* freestanding (001)-oriented HfO2 thin film 2 cation layers thick, cut from the ferroelectric orthorhombic Pca2_1 phase, polar axis c, bare, faces named by its polarization as cut: r2SCAN+rVV10 (remark: not checked against measurements; the film left that phase as it relaxed, and what it became depends on the search) cation interlayer distance d_1,2, counted from the positive polar face 2.753 angstrom